Q: What does PET-MAD-S 1.6 (machine-learned potential) give for AlGa4InAs5N (space group P3, no. 143)?
A: The shear modulus (Hill average) is 42.61 GPa, the Young's modulus (Hill average) is 107.2 GPa, the elastic constant C11 is 132.4 GPa, the elastic constant C12 is 48.65 GPa, the elastic constant C13 is 34.27 GPa and the elastic constant C33 is 165.9 GPa.

Task: estimate the PBEsol result for PbSn4STe4 (space group I4/mmm).
Answer: shear modulus (Hill average) 27.43 GPa, Young's modulus (Hill average) 69.12 GPa, elastic constant C11 85.16 GPa, elastic constant C12 54.36 GPa and elastic constant C13 5.89 GPa

Q: What does SevenNet-l3i5 (machine-learned potential) give for Ba3Sr2Pd (space group Immm)?
A: The shear modulus (Hill average) is 8.75 GPa, the Young's modulus (Hill average) is 23.65 GPa and the Poisson's ratio (Hill average) is 0.351.

Task: estimate the PET-MAD-S 1.6 (machine-learned potential) result for ScPb2 (space group P21/m).
Answer: shear modulus (Hill average) 24.88 GPa, Young's modulus (Hill average) 65.54 GPa, Poisson's ratio (Hill average) 0.317, longitudinal speed of sound in a polycrystal 3.087 km/s, transverse speed of sound in a polycrystal 1.597 km/s and elastic Debye temperature 179.5 K

Task: estimate the PET-MAD-S 1.6 (machine-learned potential) result for LiAgRb2Te2 (space group P-4m2, no. 115).
Answer: shear modulus (Hill average) 11.64 GPa, Young's modulus (Hill average) 29.76 GPa, elastic constant C11 41.53 GPa, elastic constant C12 9.39 GPa, elastic constant C13 16.53 GPa and elastic constant C33 33.81 GPa

Task: estimate the PET-OMAD-S (machine-learned potential) result for Au4AgMgCa (space group I-4m2, no. 119).
Answer: shear modulus (Hill average) 29.05 GPa, Young's modulus (Hill average) 79.10 GPa, elastic constant C11 138.9 GPa, elastic constant C12 82.34 GPa, elastic constant C13 62.77 GPa and elastic constant C33 163.1 GPa

Task: estimate the SevenNet-l3i5 (machine-learned potential) result for ordered Hf0.5Ti0.5O2 (space group I41md, no. 109).
Answer: shear modulus (Hill average) 95.08 GPa, Young's modulus (Hill average) 247.9 GPa, energy of mixing from TiO2 and HfO2 in the P42/mnm structure 17.89 meV/atom, Poisson's ratio (Hill average) 0.304, longitudinal speed of sound in a polycrystal 7.007 km/s and transverse speed of sound in a polycrystal 3.721 km/s

Task: estimate the SevenNet-l3i5 (machine-learned potential) result for ZnSnCdO3 (space group P21/m, no. 11).
Answer: shear modulus (Hill average) 16.46 GPa, Young's modulus (Hill average) 44.14 GPa, Poisson's ratio (Hill average) 0.341, longitudinal speed of sound in a polycrystal 3.244 km/s, transverse speed of sound in a polycrystal 1.595 km/s and elastic Debye temperature 217.5 K